According to LDA, cubic MgIrRhAl (F-43m, No. 216) (+3% biaxial strain in the (001) plane) has a volume of 14.0 Å³ per atom.